Within Boltzmann equation in PET-MAD, on a structure that the potential relaxed and DFT didn't, with Ir's mass set to 103, hexagonal CuIrO2 (#194) (temperature: 300, grain: 50, mass of: Ir, mass: 103.0) is found to have a direction-averaged κL (50 nm grains, 300 K, MLIP phonon BTE, one element's mass altered) of 14.18 W m-1 K-1.